DFT results

CeCr4Am3O12 in Pm; hybrid DFT (HSE06); magnitude of the largest Am magnetic moment within atomic spheres 5.46 μ_B; magnitude of the largest Cr magnetic moment within atomic spheres 2.41 μ_B; magnitude of the largest Ce magnetic moment within atomic spheres 0.94 μ_B